At the LDA level, VScCa2O6 in I4/m ((001) in-plane biaxial strain of +1%) shows a volume per atom of 11.1 Å³ per atom.
According to rSCAN, Cu3Ba2ScO7 in Pmmm has a volume per atom of 12.7 Å³ per atom.